DFT results

Task: estimate the PBEsol+D3 result for AlB3N3P (Pmm2).
Answer: electron band mass 0.45 m_e

Q: What does DFT (PBEsol) give for CdS₂SeZn₂ (I4̄m2) (+2% [100] uniaxial strain)?
A: The c is 16.72 Å, the theoretical density is 4.815 g/cm³, the mean nearest-neighbor separation is 2.393 Å, the distance from zinc to the closest atom in its first coordination shell is 2.346 Å, the longest center-to-vertex distance in the Zn coordination polyhedron is 2.444 Å and the mean transverse normal strain is -0.639 %.

Q: What does PW91 give for Hg₂Mg₃S₄Se (R3m)?
A: The electron band mass is 0.11 m_e.

Q: What does PBE+U give for LiAgMnO2 (C2/c)?
A: The theoretical band gap on the k-point mesh, which may exceed the true gap (0 if below 0.1 eV) is 0.80 eV.

Task: estimate the HSE03 result for a freestanding sheet of GeSSb₂Te₃ (remark: doubtful).
Answer: E_vac − E_CBM 4.7 eV

Task: estimate the DFT (r2SCAN) result for rocksalt titanium carbide (Fm3̄m).
Answer: density of states within about 0.2 eV of the Fermi energy 0.127 states/eV per atom

Task: estimate the PET-OMat-S (machine-learned potential) result for Ag₂Au₃In₂Sn₃ (C2/m).
Answer: average volume per atom 24 Å3/atom

Task: estimate the DFT (PBEsol) result for delta-molybdenum mononitride (P6₃mc) ([0001]–[11̄00] shear strain: +6.75%) (remark: doubtful: the cells may differ in a second way, such as a distortion that only some of them made, so their differences needn't come from the stated change).
Answer: mean nearest-neighbor separation 2.096 Å, distance from molybdenum to the closest atom in its first coordination shell 2.086 Å and longest center-to-vertex distance in the Mo coordination polyhedron 2.248 Å